Simulation summary

| formula | space group | case | theory | DOS within ~0.4 eV of E<sub>F</sub> [states/eV per atom] | DOS spin polarization near E<sub>F</sub> [%] | total spin magnetic moment of the cell [μB] | maximum local spin moment [μB] |
|---|---|---|---|---|---|---|---|
| Nb<sub>3</sub>Co<sub>8</sub>Al | #156 | neutral Va<sub>Nb</sub> (next to 12 Co and 4 Nb), 36-atom cell | r2SCAN meta-GGA | 0.997 | -31.65 | 38.59 | 1.832 |